Simulation summary

* monoclinic TaLi5O5 (C2/m): DFT-r2SCAN formation enthalpy -2.53 eV atom⁻¹
* Pr2NiMnO6 (P21/c): r2SCAN+U formation enthalpy -2.78 eV atom⁻¹